First-principles data

r2SCAN gives MgCo2S4 (Fd-3m, no. 227) (evaluated at temperature T = 300 K) a median free path (heat carriers) of 110 nm, a median speed (heat carriers) of 3.5 km/s and a median lifetime (heat carriers) of 30 ps.
r²SCAN+rVV10 gives CsEr6CI12 (R-3, no. 148) (evaluated at temperature T = 600 K) a median free path (heat carriers) of 10 nm, a median speed (heat carriers) of 1.4 km/s and a median lifetime (heat carriers) of 6.8 ps.
r²SCAN+rVV10 predicts that RbAlSe2 (Fddd, no. 70) (evaluated at temperature T = 300 K) has a median free path (heat carriers) of 4.4 nm, a median speed (heat carriers) of 1.9 km/s and a median lifetime (heat carriers) of 2.1 ps.
r2SCAN gives BaSiTeO6 (P312, no. 149) (evaluated at temperature T = 300 K) a median free path (heat carriers) of 29 nm, a median speed (heat carriers) of 2.8 km/s and a median lifetime (heat carriers) of 11 ps.